Compound, Symmetry, System, Theory, Remark, Result
Ti2Sn2S7Se, P3m1, -1.2% uniaxial strain along [1-100], DFT (LDA), -, volume 20 Å³/atom
AlGa5P4As2, "Cm, No. 8", -1.5% (100) biaxial strain, PET-OMat-S+D3(BJ) (machine-learned potential), -, volume 21 Å³/atom
Cd4Ni, "Im-3m, No. 229", -, DFT (PBEsol), without LO-TO splitting, highest zone-center phonon frequency 242 cm-1
PaYO4, "I41/amd, No. 141", +3% (001) biaxial strain, hybrid DFT (HSE06), -, computed smallest direct gap 4.362 eV
GeSi2N4, "Pm, No. 6", -, HSE06@PBE, -, computed smallest direct gap 5.293 eV
Hf2CaSrO6, "I-42m, No. 121", -, DFT (r2SCAN), -, lattice constant a 5.663 Å; lattice constant c 8.228 Å; density 7.308 g/cm³; mean distance to the nearest neighbour 2.159 Å
CrNb2N3, "P-6m2, No. 187", in the Nb2MoN3 lattice, DFT (PBEsol), -, mean distance to the nearest neighbour 2.163 Å; mean distance from the Cr site to its 6 nearest neighbours 2.118 Å
CdTe, "I4/mmm, No. 139", -, DFT (LDA), doubtful, density of states within about 0.4 eV of the Fermi level 0.356 states/eV per atom